First-principles data

Q: What does r2SCAN give for ZrSnGe4Si2O16 in Cm (-0.8% uniaxial strain along [001])?
A: The electron effective mass is 0.35 m_e.

Q: What does optB86b-vdW give for TaSbO₅ in I4mm (at 10 GPa)?
A: The electron effective mass is 1.11 m_e.

Q: What does PBEsol give for Ga4AlSb5 in I-4?
A: The electron effective mass is 0.02 m_e.

Q: What does rev-vdW-DF2 give for YGaN₂ in R3̄m (remark: doubtful)?
A: The electron effective mass is 0.42 m_e.

Task: estimate the LDA result for ScGa₂PO₇ in Cm (-0.75% [010] uniaxial strain).
Answer: electron effective mass 0.47 m_e

Q: What does TPSS give for GeSSe in Pc?
A: The electron effective mass is 0.64 m_e.

Task: estimate the r2SCAN result for ordered ZnSe₀.₈Te₀.₂ in I4̄m2 ([110], [001] shear strain component = +4.5%).
Answer: electron effective mass 0.12 m_e

Task: estimate the PBE result for K₆HgTe₄ in P6₃mc.
Answer: electron effective mass 0.28 m_e

Task: estimate the optB88-vdW result for CaPbHfTiO₆ in Pm (at 6 GPa) (remark: doubtful).
Answer: electron effective mass 1.01 m_e

Q: What does PBE give for Li₄SrSe₂Br₂ in P4/mmm (remark: doubtful)?
A: The electron effective mass is 0.68 m_e.

Task: estimate the PBEsol result for a two-dimensional crystal of CuSbBr₄.
Answer: electron effective mass 0.34 m_e

Task: estimate the r2SCAN result for YSc₄InN₆ in C2.
Answer: electron effective mass 0.36 m_e

Task: estimate the PBE result for Na2CoSnO4 in C2/m (-2% biaxial strain in the (001) plane) (remark: doubtful).
Answer: electron effective mass 2.19 m_e

Q: What does WC give for cubic perovskite RbCaBr₃?
A: The electron effective mass is 0.35 m_e.

Q: What does PBE give for Sr₂HfTiO₆ in I4/m (remark: doubtful)?
A: The electron effective mass is 0.80 m_e.

Q: What does GFN1-xTB (tight binding) give for a sheet of W2S3Se (+4% biaxial strain in its plane)?
A: The electron effective mass is 0.37 m_e.

Task: estimate the PBE result for Li4Nb3Mn3Te2O16 in Cm (+2.4% uniaxial strain along [010], other dimensions held) (remark: not the ground state).
Answer: electron effective mass 2.20 m_e

Q: What does PBEsol give for Sr₄ZrTi₃O₁₂ in Pmmm (under biaxial strain of +0.5% in the (010) plane)?
A: The electron effective mass is 0.59 m_e.

Q: What does GLLB-SC give for cubic Mg₂Ge (at 1 GPa)?
A: The electron effective mass is 0.24 m_e.
In the lab, Mg2Ge (Fm-3m) at ambient pressure shows an electron mass of 0.18 m_e (density-of-states).

Q: What does PBE+D3 give for Li₁₆Sb₂N₈O in R3̄ (at 9 GPa)?
A: The electron effective mass is 0.40 m_e.

Task: estimate the PBE result for ordered Mo₀.₅W₀.₅Se₂ in P3̄m1 (uniaxially strained by +2.4% along [112̄0], zero transverse strain) (remark: doubtful).
Answer: electron effective mass 0.59 m_e

Q: What does PBE give for ordered CdS₀.₅Se₀.₅ in P3m1 ((101̄0) plane strained biaxially by +2.4%, remaining dimensions unchanged)?
A: The electron effective mass is 0.07 m_e.

Q: What does PBE give for Ba₃B₂As₄ in P2₁2₁2₁ (under biaxial strain of -1% in the (010) plane)?
A: The electron effective mass is 0.62 m_e.

Q: What does rSCAN give for chalcopyrite CuGaS₂?
A: The electron effective mass is 0.16 m_e.
Measurements on it find an electron mass of 0.13 m_e (phase-shift-difference).